DFT results

At the r2SCAN+rVV10 level, orthorhombic Ba₃Ag₂Au₃ (Cmcm) shows a bulk elastic modulus of 39 GPa.
According to linear response in PBEsol, orthorhombic Sr₃Mg₆In₅ (Immm) has a dimensionless e-ph coupling constant of 0.48.
At the r2SCAN+rVV10 level, orthorhombic YBeBi (Cmcm) shows a formation enthalpy of -0.32 eV atom⁻¹.
At the r2SCAN's bands fitted to HSE06's (with spin-orbit coupling) level, tetragonal Hg₃BeTe₄ (I4̄2m) (temperature: 600, bands: hse06, carriers: holes, doping: 19) shows a HSE06 band gap of the underlying bands, including spin–orbit coupling of 0.60 eV.
At the DFT-r2SCAN level, the (0001) surface of KSbO3 (R-3) shows a specific surface energy of 0.27 J/m².
According to AMSET without the carriers' screening of phonons (r2SCAN's bands fitted to HSE06's, with spin-orbit coupling), wurtzite-stannite copper zinc germanium sulfide (Pmn2₁) has a μh (AMSET, 300 K) of 68 cm2/V·s, an AMSET-predicted Seebeck coefficient α at nh = 10¹⁹ cm⁻³ and T = 300 K of 283 uV/K, a hole drift mobility along the second-best axis at T = 300 K from AMSET of 32 cm2/V·s, a hole POP scattering rate at 300 K (undoped crystal) of 31.0 per ps, a fraction of hole scattering due to polar phonons in the pure crystal at 300 K of 95 % and an AMSET electrical conductivity at 300 K for a hole concentration of 10¹⁹ cm⁻³ of 47 S/cm.
At the DFT-r2SCAN level, Zr3Al3C (Fd-3m) shows a formation enthalpy of -0.63 eV atom⁻¹.
At the r2SCAN+U level, the (112) facet of triclinic bismuth nickelate (P1̄) shows a specific surface energy of 0.90 J/m².
At the DFT-HSE06 level, hexagonal KZn₄SbO₇ (P6₃mc) shows a calculated band-gap energy of 2.88 eV.
At the DFT-r2SCAN level, orthorhombic Sm₃Cu₄Ge₄ (Immm) shows a phonon-limited resistivity along the most conductive direction at 300 K of 16.10 μΩ·cm.
At the DFT-r2SCAN level, the (100) facet of orthorhombic TiPt₄Zn₃ (Pmma) shows a specific surface energy of 1.44 J/m².
At the phonons at Γ and the response to a field (r2SCAN) level, orthorhombic K₂PtO₂ (Immm) shows a zero-frequency dielectric constant ε(0) given to AMSET of 7.9 and a ħω_po of 33 meV.